First-principles data

triclinic Fe3TiV2(PO4)6 (P1) was studied in r2SCAN+U, where its dNN(P–O) equals 1.50 angstrom, its dNN(Ti–O) equals 1.87 angstrom, its dNN(Fe–O) equals 1.91 angstrom and its dNN(V–O) equals 2.06 angstrom. TaWO6 (Fm-3m) was studied in r2SCAN meta-GGA, where its dNN(W–O) equals 1.90 angstrom and its dNN(Ta–O) equals 1.96 angstrom. monoclinic cesium barium uranium telluride Cs3Ba2UTe6 (C2/m) was studied in r2SCAN+rVV10, where its dNN(U–Te) equals 3.03 angstrom, its dNN(Ba–Te) equals 3.47 angstrom and its dNN(Cs–Te) equals 3.75 angstrom. monoclinic Mg2Pt2Al intermetallic (C2/c) was studied in r2SCAN meta-GGA, where its dNN(Pt–Al) equals 2.43 angstrom and its dNN(Mg–Pt) equals 2.76 angstrom.